First-principles data

| compound | system | theory | remark | wall line energy γDW (negative values indicate a preference for stripes) [meV/Å] | maximum polar displacement within a domain as a fraction of the single-domain value |
|---|---|---|---|---|---|
| uncharged 180° DW, SnS-type monolayer GeS | at +4% strain along the armchair axis with the other axis held, started between two rows, two walls per 6 cells | r2SCAN+rVV10 | not checked against measurements; the wall may be at a saddle, and functionals differ widely | 169.36 | 1.04 |
| an uncharged 180° domain wall in an SnS-type monolayer of Sn2SeTe (Sn and Se above, Sn and Te below) | started between two rows, two walls per 6 cells | r2SCAN+rVV10 | not checked against measurements; the wall may be at a saddle, and functionals differ widely | 38.69 | 0.90 |
| an uncharged 180° domain wall in an SnS-type monolayer of Sn2SSe (Sn and S above, Sn and Se below) | started on a row with an upper metal, two walls per 6 cells | DFT-LDA | not checked against measurements; the wall may be at a saddle, and functionals differ widely | 7.63 | 0.45 |
| SnS-type PbGeTe2 monolayer with upper Ge–Te and lower Pb–Te sublayers, uncharged 180° domain wall | started on a row with a lower metal, two walls per 6 cells | DFT (PBEsol) | not checked against measurements; the wall may be at a saddle, and functionals differ widely | 26.38 | 0.97 |